Q: What does r2SCAN on r2SCAN+rVV10 geometries give for a C atom (in CH3; bonded to 3 H, and to Si of the surface) of reacted AlMe3 (split into C2H6AlCl (with Cl from the slab, with no bond to the surface) and CH3 (on Si)) on chlorine-passivated Si(100)-2×1 surface with a single Cl on every dimer atom (adsorbate coverage of 0.85 per nm²) (remark: other products may be lower)?
A: The initial-state Bader charge of C (no core hole) is -0.79 e, the net Bader charge of the core-ionized carbon atom, core-hole charge included is -1.47 e and the extra electrons in the adsorbate's Bader volumes with the core hole relative to the ground state (overestimate of charge transfer) is 0.31.

Q: What does ωB97M(2)//PBE0-D3(BJ) give for the gas-phase reaction Al(CH2CHCH2)(CH3)2 → AlH(CH3)2 + CH2CCH2 (remark: the same calculation in ωB97M-V missed its lab check)?
A: The enthalpy change for the reaction at 298 K is 172.7 kJ mol⁻¹.

Q: What does HSE06 ΔSCF on r2SCAN+rVV10 geometries give for a surface Ga atom (bonded to 3 As, and to N of the adsorbate; 0.4 Å below the adsorbate-free surface's top heavy atom) beside intact adsorbed pyridine on clean GaAs(110) slab (adsorbate coverage of 0.74 per nm²) (remark: its lab check passed, but had no case like this)?
A: The Ga 2p3/2 chemical shift referenced to the substrate's own Ga 2p3/2 line is 0.09 eV.

Task: estimate the r2SCAN+rVV10 result for P21/c ZrO2 with 3.12% of the cations replaced by Ca, charge-balanced by O vacancies at 1.56% site concentration (epitaxial constraint: polar phase (001), biaxial strain 0%, orientation of lowest energy for this phase, 1 SQS, Zr31CaO63) (remark: not checked against measurements).
Answer: min(apc, bpc, cpc) 5.065 Å, bpc (apc ≤ bpc ≤ cpc) 5.273 Å and longest pseudocubic lattice constant 5.292 Å

Q: What does PBEsol on r2SCAN geometries give for In_Al at the (111) intrinsic stacking fault in cubic Al1 As1 (F-43m) (in the q = 0 charge state) (remark: not checked against measurements)?
A: The E_seg at the site nearest the fault plane, negative for binding is -0.010 eV.

Task: estimate the PBEsol + Landauer transport result for interstitial O at the asymmetric 86° grain boundary (8 -9 1 5)/(4 -3 -1 -15) in hcp Ru (site ranked 1 of 143 from the most stable by a learned potential, 0.97 solute atoms per nm²) (remark: the same calculation in r2SCAN missed its lab check on pure metals' clean boundaries).
Answer: solute-induced increase in specific grain boundary resistance 0.036 fΩ m², resistance–area product (RA) 0.852 fΩ m², mean electron reflectance with the (8 -9 1 5) grain as the incident side 55.3 %, mean electron reflectance with the (4 -3 -1 -15) grain as the incident side 61.0 % and areal Landauer conductance 0.6829 ×10¹⁵ S/m²

Q: What does PBEsol on r2SCAN geometries give for an extra Rh atom in amorphous Ir45Ta55 (relaxed from the largest voids, mean over sites) (remark: the same calculation in r2SCAN missed its lab check; a learned potential made the glass; single hops understate the barrier to diffusion)?
A: The minimum migration energy for one hop is 1.47 eV.

Q: What does r2SCAN-D4//ωB97X-D3(BJ) give for the gas-phase dissociative ionization e⁻ + InMe(PH3) → InMe + PH3⁺ + 2 e⁻ (remark: not checked against measurements)?
A: The thermochemical threshold at 0 K is 9.84 eV.

Q: What does HSE06 on r2SCAN geometries give for a Ga atom (neighbours O at 1.81, 1.83, 1.84 and 2.02 Å; nearest metal Ga at 2.88 Å; 4.67 Å from the defect) at an O vacancy holding one H (charge 0; as H on metal; the missing O was bonded to 3 Ga; nearest metals Ga at 1.8 Å, Ga at 2.0 Å, Ga at 2.6 Å, Ga at 2.7 Å and Ga at 3.0 Å) in amorphous Ga2O3 (remark: not checked against measurements; a learned potential made the glass; it may ionize in a larger cell; this method's Ga and In couplings were 30 to 70% too small in two measured radicals; the isotropic part lacks core polarization; this form is never the stable one in HSE06)?
A: The A_iso(⁶⁹Ga) is 171 MHz, the gallium-69 principal hyperfine value of least magnitude is 162 MHz, the ⁶⁹Ga hyperfine principal value (intermediate in magnitude) is 163 MHz and the ⁶⁹Ga hyperfine tensor eigenvalue of greatest magnitude is 186 MHz.

Task: estimate the ωB97M(2)//PBE0-D3(BJ) result for the gas-phase reaction TiCp2(OEt)2 → TiCp2(OEt) + OEt (remark: not checked against measurements).
Answer: ΔH_diss(298 K) of the bond 297.9 kJ mol⁻¹

Task: estimate the HISS result for O interstitial in amorphous InGaZnO4 (cooling rate 270 K/ps) (remark: a learned potential made the glass; not checked against measurements, and a related check on crystals missed).
Answer: spread (1σ) of the 0/-2 defect transition level over sites 0.19 eV and width (standard deviation) of the distribution over sites of VBM-referenced (0/-2) transition levels 0.24 eV

Q: What does PBEsol (partly with r2SCAN force constants) + T-matrix and Boltzmann transport give for O on C's site in C (Fd-3m) (charge -2, no free-carrier scattering, 1e20 defects/cm³) (remark: the same calculation in r2SCAN missed its lab check on dopants that give free carriers; from a small supercell, whose images affect the defect strongly)?
A: The mean phonon-defect scattering rate at 4 THz (mass perturbation only) is 0.0051 ns⁻¹, the mean phonon-defect scattering rate at 6 THz (mass perturbation only) is 0.028 ns⁻¹, the mean phonon-defect scattering rate at 8 THz (mass perturbation only) is 0.097 ns⁻¹, the mean phonon-defect scattering rate at 12 THz (mass perturbation only) is 0.71 ns⁻¹, the mean phonon-defect scattering rate at 16 THz (mass perturbation only) is 4.5 ns⁻¹ and the mean phonon-defect scattering rate at 24 THz (mass perturbation only) is 9.6 ns⁻¹.

Q: What does rev-vdW-DF2 give for the reaction Ir(acac)(CO)* → Ir(acac)* + CO* on Si-terminated IrSi(011) (axes b < a < c) (acac: acetylacetonate) (remark: the barrier may be far too high, as the path may not begin at the reactant's lowest pose)?
A: The Ir-C bond length in the transition state (breaking bond) is 2.62 Å, the modulus of the imaginary harmonic frequency of the transition structure on a rigid slab is 118 cm^-1, the Q_ads^TS (Bader, net) is -1.35 e and the ZPE correction to the forward barrier is -0.04 eV.

Q: What does ωB97M-V without VV10//ωB97X-D3(BJ) give for gaseous GeCl2(NMe2) (name: dichloro(dimethylamido)germanium) (remark: not checked against measurements)?
A: The static isotropic electronic polarizability α_iso is 15.3 Å^3.

Q: What does optB88-vdW//rev-vdW-DF2 give for MoO2(NH2)* dissociation to MoO2(NH)* and H* on the Mo/N termination of β-Mo2N(001) (remark: this method puts whole depositions too far uphill)?
A: The reaction energy E_rxn, non-interacting separate adsorbates is 0.18 eV.

Task: estimate the rev-vdW-DF2 result for the band of the rock of CH3 bonded to N (the 4th highest in wavenumber of 5 such; 4 modes per cell) at the reacting site after the step O-H* + SiMe2(NMe2)2 → O-SiMe(NMe2)2* + CH4 on α-cristobalite SiO2(101) surface with 4.9 single silanol groups per nm² (simulation cell of 1.6 nm²) (remark: not checked against measurements; the product may have lower forms).
Answer: absolute IR intensity A per cell (E-field perpendicular to the surface) 210 km/mol

Q: What does transition-state theory on rev-vdW-DF2//r2SCAN+rVV10 give for the reaction [C4H11O3P]* + Ru(tmm)(CO)3 → [C4H11O3P]Ru(tmm)(CO)2* + CO (Ru(tmm)(CO)3 = tricarbonyl(trimethylenemethane)ruthenium) at a full inhibitor layer of butylphosphonic acid (bound by BuPO3H2 + OH* → PC4H10O3* + H2O; 4.5 per nm²) on hydroxylated (-111) surface of monoclinic ZrO2, with 4.5 bridging OH groups per nm² (10 Pa gas pressure, 1.33 nm² cell) (remark: not checked against measurements; an unconfirmed saddle; the reference layer relaxed to a lower form; with estimated vibrations)?
A: The Arrhenius activation energy Ea with the adsorbed state as initial state, T = 250 °C is 2.20 eV, the log10[k(250 °C)/s⁻¹] for the adsorbed precursor state reacting is -8.0, the log kb (base 10, backward reaction, s⁻¹) at 250 °C is 10.3 and the log10 of the reaction probability per surface collision at 250 °C is -23.9.

Task: estimate the DFT (r2SCAN) result for polar orthorhombic (Pca21) HfO2 with uncompensated vacancies on 3.12% of the O sites ((001) film at 0% biaxial strain, Hf32O62 cell, single domain, axis 1 the long one and 3 along the polarization as counted from fluorite) (remark: not checked against measurements).
Answer: stiffness tensor element c11 386 GPa, stiffness tensor element c22 402 GPa, stiffness tensor element c33 381 GPa, stiffness tensor element c23 127 GPa, stiffness tensor element c13 110 GPa and stiffness tensor element c12 148 GPa

Task: estimate the hybrid DFT (HSE06) result for a regular Al-O bond near the interface of Al2O3 on GaN(0001) (1.6 Å into the amorphous Al2O3 from interface 1, the Ga face, (0001), of GaN against Al2O3, total charge 0, reaction: among the atoms of Al-O + H2, a step that breaks Ga-O, O-Al and H-H and forms Ga-H and O-H) (remark: one path at one site in one model; not checked against measurements).
Answer: EFS − EIS 0.39 eV

Task: estimate the r2SCAN-D4/SMD//B3LYP-D4 with 12 explicit outer waters result for the aqueous half-reaction [Cu(OH)(H2O)5]⁺ + e⁻ ⇌ [Cu(OH)(H2O)] + 4 H2O (remark: the method's mean absolute error on like measurements is 0.30 V).
Answer: E°_red (vs. SHE) -0.04 V

Q: What does detailed balance with unit sticking on optB88-vdW//rev-vdW-DF2 give for SiCl2F2 adsorbed on Si-terminated PtSi(011) (axes b < a < c) (remark: the same calculation in rev-vdW-DF2 missed its lab check on binding energies)?
A: The log10 of the rate constant for desorption in s⁻¹ at 200 °C is 12.0, the log10 of the rate constant for desorption in s⁻¹ at 300 °C is 12.6 and the log10 of the rate constant for desorption in s⁻¹ at 400 °C is 13.0.

Task: estimate the LC-ωPBE-D3(BJ)/SMD//B3LYP-D4 with no outer waters result for the aqueous conversion of [Co(C3H2O4)(OH)(H2O)3]⁻ (octahedral, quartet, ligand bound by 2 carboxyl O) to [Co(C3H2O4)(OH)(H2O)]⁻ (tetrahedral, quartet, ligand bound by 2 carboxyl O) (balanced by liquid water; ligand, in any protonation state: malonate) (remark: not checked against measurements).
Answer: standard Gibbs energy change (ΔG°, 25 °C) -24.9 kJ mol⁻¹

Q: What does ωB97M-V//r2SCAN+rVV10 give for the reaction Ru(PhEt)(Et-chd·H)* + H2 → RuH(PhEt)* + Et-chd·H2 on a-Al2O3 substrate with 7.2 OH per nm² after the Ru(PhEt)(Et-chd) precursor has reacted with a surface O-H group to give bound O-Ru(PhEt)(Et-chd·H) (supercell area of 1.11 nm²) (remark: not checked against measurements; a higher saddle may lie on the way; a lower path may exist; its electronic state is in doubt; one patch of a glass that a learned potential made; the slab has a lower form)?
A: The reaction barrier from the adsorbed state is 1.65 eV and the transition-state level, with the zero of energy at the separated reactants is 1.52 eV.

Task: estimate the PBEsol (partly with r2SCAN force constants) + T-matrix result for Ir replacing Si in zinc-blende SiC (in the q = +1 charge state) (remark: not checked against measurements; the defect's scattering is probably a little low; a weak resonance can come from the cell's size; from a small supercell, whose images affect the defect strongly).
Answer: resonance frequency for phonon scattering 3.3 THz